DFT-PBEsol predicts that Al2 Sn1 Te1 [I-42d, No. 122] has a hole effective mass m_h* harmonically averaged over directions of 0.178 m0, a VRH shear modulus G of 23.17 GPa, an E_VRH of 59.41 GPa, an elastic tensor component C11 of 65.86 GPa and an elastic tensor component C12 of 36.35 GPa.
PBEsol+D3 predicts that CrB-type CaSi (-3% uniaxial strain along [100], other dimensions held) has a theoretical VBM–CBM gap of 0.0 eV.
DFT-HSE06 gives Co2 Y1 Zn1 [R3m, No. 160] a DOS within ~0.2 eV of E_F of 0.294 states/eV per atom, a spin polarization near E_F of 70.30 % and a largest on-site spin moment of 2.038 μB.
HISS gives Ir1 Ta2 W2 [I4/mmm, No. 139] a theoretical VBM–CBM gap of 0.0 eV.
DFT-r2SCAN gives ordered Mg0.5Hg0.5S [Pmn2_1, No. 31] a volume per atom of 24 Å3/atom.
DFT-r2SCAN predicts that Au4 Ca1 P2 [R-3m, No. 166] has an E_form of -0.3 eV/atom.
DFT-r2SCAN gives Al2PAs [R3m] a density ρ of 3.067 g/cc, a mean nearest-neighbour (NN) spacing of 2.392 Å, a unit-cell edge length a of 3.940 Å, a lattice parameter c of 19.31 Å and a mean distance d_avg of the 4 nearest atoms from the Al site of 2.414 Å.
DFT-r2SCAN predicts that N2 O1 Zr2 [I4/mmm, No. 139] has a volume per atom of 18 Å3/atom.
DFT-PBEsol gives Mg2 Sr1 Zn2 [I4/mmm, No. 139] a volume per atom of 23 Å3/atom.
rVV10 gives rhombohedral graphite (C) [R-3m, No. 166] (+1% uniaxial strain along [11-20]) an elastic strain energy of 2.759 meV/atom and a longitudinal stress in uniaxial tension (+) or compression (−) of 9.834 GPa.
r2SCAN+D3(BJ) predicts that In1 S1 Si1 Te2 [C2, No. 5] (at 1 GPa) has a lowest Γ-point phonon frequency excluding acoustic modes (imaginary reported as negative) of 40.44 cm⁻¹.
DFT (LDA) gives Ag1 F6 K1 [R-3m, No. 166] a static k value of 5.
DFT-PBEsol predicts that Cu1 Se2 W1 [P6_3mc, No. 186] has a volume per atom of 17 Å3/atom.
evGW0@r2SCAN predicts that AlTe [R-3m] (+1.5% biaxial strain in the (0001) plane, other dimensions held) has a theoretical smallest direct gap of 2.398 eV.
DFT-r2SCAN gives RbO2Cl [Cmcm] (-0.5% biaxial strain in the (001) plane) a largest O–ligand distance in the first coordination shell of 1.573 Å and a (001) out-of-plane strain of 0.371 %.
DFT-PBEsol predicts that PbCd3SeS3 [Cm] has a one-third of the trace of the high-frequency dielectric tensor of 6.948 and a long-wavelength index of refraction (isotropic average) of 2.636.
AM05 predicts that Ga5Al3N7As [P3m1] has a theoretical VBM–CBM gap of 0.0 eV.
DFT (LDA) predicts that Bi1 Br6 Cs1 Zn1 [P312, No. 149] (remark: doubtful) has a hole effective mass m_h* harmonically averaged over directions of 3.922 m0.
DFT-PBEsol predicts that Ba1 Ge2 Sc1 Zn2 [P-3m1, No. 164] has an E_form of -0.5 eV/atom.
DFT-HSE06 gives ordered MgAs0.5P1.5 [C2, No. 5] a theoretical VBM–CBM gap of 1.8 eV.
r2SCAN+D4 predicts that Cl1 I2 Rb3 [P-3m1, No. 164] has an E_form of -2.0 eV/atom.
DFT-r2SCAN predicts that Cd1 I1 Li1 Te1 [R3m, No. 160] has a volume per atom of 35 Å3/atom.
PET-MAD-S 1.6 (machine-learned potential) predicts that Pb1 Si3 [P-6m2, No. 187] has a volume per atom of 25 Å3/atom.
WC gives Lu1 O6 P1 Sr2 [Fm-3m, No. 225] (remark: doubtful: it includes the strain energy of another functional's geometry) an E_form of -2.9 eV/atom.